Within scalar-relativistic r2SCAN, a neutral B atom interacting with a neutral Ar atom in vacuum (screened-to-unscreened ratio of the internuclear potential, for the lowest state found) (remark: not checked against measurements) is found to have a ratio of the interatomic potential to the unscreened nuclear Coulomb repulsion at 0.3 Å of 0.223, a ratio of the interatomic potential to the unscreened nuclear Coulomb repulsion at 0.35 Å of 0.181, a ratio of the interatomic potential to the unscreened nuclear Coulomb repulsion at 0.4 Å of 0.149, a ratio of the interatomic potential to the unscreened nuclear Coulomb repulsion at 0.45 Å of 0.124, a ratio of the interatomic potential to the unscreened nuclear Coulomb repulsion at 0.5 Å of 0.106 and a ratio of the interatomic potential to the unscreened nuclear Coulomb repulsion at 0.6 Å of 0.0800. The point defect C_Ga in alpha-gallium(III) oxide (R-3c) (orientationally averaged, 1×10²⁰ cm⁻³ defects in the +1 charge state, C displaced from the lattice site on relaxation, without phonon–carrier scattering) was studied in r2SCAN + T-matrix and Boltzmann transport (remark: this method missed its lab check on dopants that give free carriers; the defect's scattering is probably a little low), where its κph at T = 200 K equals 19.9 W/(m K), its κph at T = 400 K equals 10.0 W/(m K) and its κph at T = 600 K equals 6.84 W/(m K). Within RPBE, the asymmetric 35.4° grain boundary (1 -4 1)/(-11 -4 5) (Σ27) in fcc Au (remark: not checked against measurements; sensitive to the k-points) is found to have an excess energy of the grain boundary per unit area of 0.37 J/m^2. Within transition-state theory on rev-vdW-DF2//r2SCAN+rVV10, H2O adsorbed on a full inhibitor layer of trichloro(propyl)silane (bound by Si(nPr)Cl3 + H* → SiC3H7Cl2* + HCl; 2.6 per nm²) on NH2/NH-terminated amorphous Si3N4 (4.3 NH2/nm², 4.3 NH/nm²) (surface cell area 1.16 nm²) (remark: r2SCAN+rVV10 missed its lab check on layers' densities and losses; one patch of a glass that a learned potential made; the slab has a lower form) is found to have a 150 °C rate constant for desorption as the intact molecule, as log10(k/s⁻¹) of 12.7. Within HSE, Zr on W's site beside O on Se's site in free-standing monolayer 2H-WSe2 (remark: not checked against measurements) is found to have a pair binding energy for neutral defects (positive if bound) of 0.52 eV. Within PBEsol on r2SCAN+rVV10 geometries, La_Hf–V_O complex at the 180° (010) domain wall in orthorhombic Pca2_1 HfO2 (no sign change of the tetragonal X2⁻ mode, polar layers in register, net charge +1, defect at fractional positions (0, 0, 0) and (-0.25, -0.25, -0.25) of the nonpolar parent, O site with CN = 3, wall area 53 Å² per defect, wall migration by the shift-inside path (O stays in its cation tetrahedron)) (remark: not checked against measurements) is found to have a domain-wall motion barrier without the defect, for the same wall area of 0.234 eV. Within harmonic transition-state theory on r2SCAN+rVV10//rev-vdW-DF2, the reaction Ru(EtCp)(dmpd)* → Ru(dmpd)* + (EtCp)* on Ru(0001) precovered with 1.3 (EtCp) per nm² (1.59 nm² cell, dmpd: 2,4-dimethylpentadienyl) (remark: the same calculation in rev-vdW-DF2 missed its lab check on clean surfaces' barriers; any barrier to entering the layer is left out; DFT didn't follow the whole path; the saddle is mainly another motion than the bond's breaking; may be too fast, as any rise to the separated fragments isn't counted) is found to have a log10 of the reactive sticking coefficient at 300 °C, neglecting site blocking by the layer of -1.7. interstitial oxygen in amorphous indium gallium oxide (In:Ga = 2:1) (where the defect of charge 0 is a peroxide species, first O coordinated to Ga at 1.86 Å and In at 2.17 Å, second to In at 2.22 and 2.52 Å, EF at the bottom of the conduction band, with respect to 1/2 O2) was studied in HISS (remark: a learned potential made the glass; not checked against measurements, and a related check on crystals missed; one site in one model; includes a lasting rearrangement of the glass), where its energy required to form the defect in charge state -2 equals -2.23 eV. Within PBE0-D3(BJ), gaseous Si5H12 is found to have a molecular dipole of 0.01 D, an E(HOMO) of -8.01 eV, a calculated ε_LUMO − ε_HOMO of 7.59 eV, a ZPE of 263.5 kJ mol⁻¹, a S°(298 K) of 445 J/(mol K) and a harmonic frequency of the mode with the highest IR intensity of 853 cm-1. Within r2SCAN + Boltzmann transport with a constant mean free path, Li2Ca2Ta3O10 (I4/mmm) (after r2SCAN structural relaxation) (remark: this method missed its lab check; so anisotropic that a polycrystal's value can lie far from the mean; numerically unsure, as it hardly conducts in one direction) is found to have a nH(295 K) from the magnitude of the mean Hall coefficient of 0.226 ×10²² cm⁻³. Within r2SCAN with HSE06 band edges, the point defect Fe_C in 4H-silicon carbide (2a site, 4-fold coordinated by Si, average neighbour distance 1.89 Å, at the chemical potentials giving the lowest formation energy, μ_Fe = -0.17 eV and μ_C = -0.22 eV referenced to the elements) (remark: not checked against measurements) is found to have a charge-state +2 formation energy (EF at the VB maximum) of 2.82 eV, a charge-state +1 formation energy (EF at the VB maximum) of 3.88 eV, a charge-state 0 formation energy (EF at the VB maximum) of 5.62 eV, a charge-state -1 formation energy (EF at the VB maximum) of 8.89 eV, a charge-state -2 formation energy (EF at the VB maximum) of 11.73 eV and a formation energy ΔEf with the Fermi level at the center of the bandgap of 5.45 eV. the gas-phase oxidative addition IrCl(CO)2 + HCl → IrHCl2(CO)2 was studied in ωB97X-D3(BJ), where its ΔSr(T = 298 K, P = 1 bar) equals -152.4 J/(mol K) and its ΣZPE(products) − ΣZPE(reactants) equals 9.0 kJ mol⁻¹. The reaction Si-H + HF → Si-F + H2 of one molecule with one Si-H bond in hydrogenated amorphous silicon carbonitride (SiCN:H) with 21% H (modelled as Si46N32C26H28) (at one 1.48 Å bond picked for a low product, with the attacked Si bonded to 1 H and 3 N, and the leaving H to 1 Si) was studied in PBE0-D3(BJ) on r2SCAN+rVV10 geometries (remark: barely checked against measurements; the glass is a bond-switching model; this glass's gap and easiest reactions may be those of defects; probably about 0.2 eV too low, to judge by coupled cluster on molecules), where its ETS (vs. free gas + empty glass) equals 1.35 eV and its activation energy Ea from the lowest-energy pre-reaction state at the bond equals 1.77 eV. Within GGA-PBEsol, ZrO2:Ni (Pca2₁, 3.12% cation-site substitution, 1.56% of O sites vacant for charge balance) (zero external stress, single Zr31NiO63 SQS cell, concerted ferroelectric switching via tetragonal geometry) (remark: not checked against measurements; probably an upper bound) is found to have a switching barrier Eb of 39.0 meV per formula unit. Within r2SCAN+rVV10, a top Co atom (originally bonded to 5 Cl) carrying 2 NMe3 on CoCl2(10-14) (1.49 nm² cell) is found to have a net Bader charge on the Co atom of 1.20 e, a total Bader charge on the ligands of 0.30 e, an outward shift of the Co atom of 1.35 angstrom, a shortest bond distance from the Co atom to the surface of 2.32 angstrom and a Nb(Co–surface), remaining of 2. Within PBE0-D3(BJ), the gas-phase reaction GaF3(py) → GaF3 + pyridine (py: pyridine) is found to have a d(Ga-N) to the leaving ligand in the reactant of 2.012 angstrom, a total Mayer-Wiberg bond order to the leaving ligand of 0.46, an inverse compliance constant of the breaking bond of 155 N/m, a q_Bader(LG), reactant (LG = leaving group) of 0.18 e and a non-ZPE-corrected dissociation energy to fragments in their unrelaxed geometries of 209 kJ mol⁻¹. Within ωB97M-V//r2SCAN+rVV10, the reaction O-H* + MoO2Cl2 → O-MoO2Cl* + HCl at a full inhibitor layer of acetic acid (bound by AcOH + OH* → C2H3O2* + H2O; 5.4 per nm²), less one molecule per cell, on a-Al2O3 with a surface OH coverage of 7.2 per nm² (surface cell area 1.11 nm²) (remark: not checked against measurements; one patch of a glass that a learned potential made; the reference layer relaxed to a lower form; the slab has a lower form) is found to have a transition-state energy relative to the separated reactants of 0.31 eV, a barrier height measured from the adsorbed state of 1.50 eV, a reaction energy with the products still adsorbed, referenced to the separated reactants of -0.28 eV and a net reaction energy with reactants and products at infinite separation of 0.17 eV. an isolated pair of neutral Ta and Ir atoms (lowest electronic state found, relative to the separate atoms) was studied in scalar-relativistic PBE0 (remark: not checked against measurements; lacks spin-orbit coupling, which matters here), where its interaction energy at a separation of 1.8 Å equals -2.308 eV and its interaction energy at a separation of 2 Å equals -5.034 eV. a single Cu atom on free-standing graphene with a single C vacancy (biaxial tension, 6%) was studied in HSE06+rVV10 on r2SCAN+rVV10 geometries (remark: not checked against measurements; leaving the opening costs more), where its permeation barrier across the sheet, referenced to the landing site equals 0.22 eV. the aqueous Ge(OH)3-H + HF reaction (Ge-H cleavage) (3 added explicit waters, c(etchant) = 1 mol/L, along the associative path) was studied in DLPNO-CCSD(T)/CBS//B3LYP-D4 plus ωB97M-V/SMD solvation (remark: this method missed its lab check; the change with temperature is unreliable; ωB97M-V's barriers for Ge and SiGe are far above those from measured etch rates), where its lg(k/s⁻¹) per bond from Eyring theory at 80 °C and c(etchant) = 1 mol/L equals -8.6. atomic N adsorbed on fluorinated rutile TiO2(110), with 5.2 terminal F and 5.2 bridging F per nm² (coverage of 0.87 nm⁻²) was studied in r2SCAN+rVV10 (remark: the surface is metastable, as it has a lower form), where its surface distortion energy equals 1.27 eV, its adsorbate-surface interaction energy relative to the deformed fragments equals -1.60 eV, its nonlocal dispersion component of E_ads equals -0.13 eV, its ZPE change on adsorption equals 0.10 eV and its top harmonic vibrational wavenumber of the adsorbate equals 960 cm-1. the TiSi2(131) surface step SiH2Cl2(ad) → SiH2Cl(ad) + Cl(ad) (Strukturbericht C54, Si/Ti-terminated, cell edges a < b < c) was studied in harmonic transition-state theory on rev-vdW-DF2 (remark: this method missed its lab check on barriers; it probably has a faster way to split), where its log10 k_fwd (s⁻¹) at 200 °C equals 8.8, its log10 k_fwd (s⁻¹) at 300 °C equals 9.5, its log10 k_fwd (s⁻¹) at 400 °C equals 10.0, its base-10 logarithm of the per-site reverse rate constant in s⁻¹ at 300 °C and unit coverages equals -0.4 and its log10 of the reactive sticking coefficient at 300 °C equals 0.0. An O atom (bonded to 3 Zn; 3.37 Å from the defect) at an O vacancy (charge +2; the missing O was bonded to 2 Ga and 2 Zn; nearest metals Zn at 2.4 Å, Ga at 2.4 Å, Zn at 2.5 Å, Ga at 3.0 Å and Zn at 3.1 Å) in amorphous In-Ga-Zn oxide (In:Ga:Zn = 1:3:6) was studied in HSE06 on r2SCAN geometries (remark: such values missed their lab check; a learned potential made the glass), where its C_Q(¹⁷O) equals 5.21 MHz. O2 adsorbed on the α-cristobalite SiO2 (101) surface with 2.4 OSiMe3 nm⁻² and 2.4 OH nm⁻² (undissociated, 0.61 molecules/nm²) was studied in ωB97M-V//r2SCAN+rVV10 (remark: not checked against measurements; one of several forms of this termination; at best metastable, as a reacted form is lower in r2SCAN+rVV10), where its adsorption energy E_ads (negative = exothermic) equals -0.20 eV. Within HSE06 on r2SCAN+rVV10 geometries, a (001) MgO/BeO superlattice in the rock-salt structure (alternating layers 2 and 1 cation planes thick, mechanically free) (remark: not checked against measurements; the rock-salt cell is probably only metastable; functionals give different forms of the rock-salt cell) is found to have a total energy referenced to 0.667 NaCl-type MgO plus 0.333 wurtzite-type BeO of 379.9 meV per formula unit. Within r2SCAN on r2SCAN+rVV10 geometries, the reaction Si-C + H2S → Si-SH + H-C of one molecule with one Si-C bond in hydrogenated a-SiCN containing 39 atom % H (Si36N22C28H54 supercell) (one representative site, d(Si–C) = 1.84 Å, attacked Si bound to 2 N + 2 C, leaving C to 2 H + 2 Si, ∠Si–C–X = 106°, 113°, 114°) (remark: the same calculation in r2SCAN+rVV10 missed its lab check on reaction energies; the glass is a bond-switching model) is found to have a reaction energy relative to the gas-phase molecule and the pristine glass (negative = exothermic) of 1.05 eV. One impact of a neutral 15 eV He atom on bare W(100) surface (incident along the normal, on a line that passes 0.55 Å from W at the top and 1.49 Å from W 1.5 Å below the top, slab at 0 K) was studied in r2SCAN molecular dynamics (remark: one trajectory, not a mean), where its maximum depth d_max of He below the topmost host atom (negative above it) equals -0.92 angstrom, its smallest projectile–W internuclear distance during the collision equals 1.14 angstrom and its maximum E_recoil over all W atoms of the slab equals 0.80 eV. Within HSE06-D3//r2SCAN+rVV10, NEt3 adsorbed on bare monoclinic WO3(001) (undissociated, 0.92 molecules/nm²) is found to have an adsorption energy E_ads (negative = exothermic) of -0.96 eV. a neutral Br atom interacting with a neutral Mo atom in vacuum (energies in the center-of-mass system, collision at zero impact parameter, lowest state found) was studied in scalar-relativistic r2SCAN (remark: not checked against measurements), where its minimum approach distance at an energy of 1000 eV equals 0.633 angstrom and its minimum approach distance at an energy of 3000 eV equals 0.4562 angstrom. Within harmonic transition-state theory on optB88-vdW//rev-vdW-DF2, the reaction cyclo[CH2CH2CH2CH2CH]* → cyclo[CH2CH2CH2CHCH]* + H* on Si-terminated TaSi2(10-12) (remark: the same calculation in rev-vdW-DF2 missed its lab check on barriers) is found to have a log10 k_fwd (s⁻¹) at 200 °C of 2.3, a log10 k_fwd (s⁻¹) at 300 °C of 4.2, a log10 k_fwd (s⁻¹) at 400 °C of 5.5 and a base-10 logarithm of the per-site reverse rate constant in s⁻¹ at 300 °C and unit coverages of 5.9. Within PBEsol ΔSCF on r2SCAN geometries, interstitial O in monoclinic HfO2 (P21/c) (charge 0, on the O site with 3 Hf at 2.04 to 2.14 Å, atom: Hf with 8 O at 2.07 to 2.29 Å, 2.2 Å from the defect) (remark: such values missed their lab check, which had only other elements; the frozen core may make Hf's shifts 10 to 20% too large) is found to have a Hf 4f core-electron binding energy shift (ΔCEBE) relative to the pristine lattice of 0.23 eV. the gas-phase reaction e + WSCl3 → WSCl2 + Cl⁺ + 2e was studied in PBE0-D3(BJ)//ωB97X-D3(BJ) (remark: not checked against measurements; a ground state's spin is unsure), where its thermochemical threshold at 0 K equals 16.80 eV.